Crystal & Symmetry & Functional & Result \\
\hline
orthorhombic vanadium tin antimonide VSnSb & No. 69 & r²SCAN & C44 80.0 GPa; C55 55.4 GPa; C66 54.9 GPa \\
monoclinic scandium tin bismuth telluride Sc4SnBiTe2 & No. 10 & r2SCAN+rVV10 & C11 116 GPa; C12 36.5 GPa; C13 46.8 GPa; C22 116 GPa; C23 47.3 GPa; C33 103 GPa \\
hexagonal zirconium iron copper germanide Zr3Fe3CuGe2 & No. 189 & r²SCAN & copper electric field gradient (V_zz) -3.44 ×10²¹ V/m²; Cu-site field-gradient asymmetry parameter 0.00; Cu quadrupolar coupling magnitude 18.3 MHz; position of the highest-frequency peak in the copper NQR spectrum 9.15 MHz; germanium electric field gradient (V_zz) -2.62 ×10²¹ V/m²; Ge-site field-gradient asymmetry parameter 0.00 \\
Cu5O2(SeO3)2Cl2 & P21/c & r²SCAN & hole mass along the b-axis 5.3 m₀; m_h* (∥ c) 11 m₀; m_h* normal to the bc plane 22 m₀ \\
monoclinic rubidium potassium thallium fluoride RbK2TlF6 & No. 14 & r²SCAN & average Bader charge of Rb 0.91 e; average Bader charge of K 0.90 e; average Bader charge of Tl 1.91 e; average Bader charge of F -0.77 e \\
cubic barium gold phosphide BaAuP & No. 198 & r2SCAN+rVV10 & convex hull distance ΔE_hull 59 meV/atom; energy of cohesion 4.18 eV/atom; ρ_calc 7.94 g/cm^3; formation energy E_f calculated with spin–orbit coupling (SOC) -0.989 eV/atom \\
Cs2NaAlP2 & Ibam & r2SCAN+rVV10 & average Bader charge of Cs 0.69 e; average Bader charge of Na 0.80 e; average Bader charge of Al 2.08 e; average Bader charge of P -2.13 e \\
orthorhombic intermetallic Zr2Zn3 & No. 43 & r²SCAN & net magnetic moment μ 0.0 μB per atom \\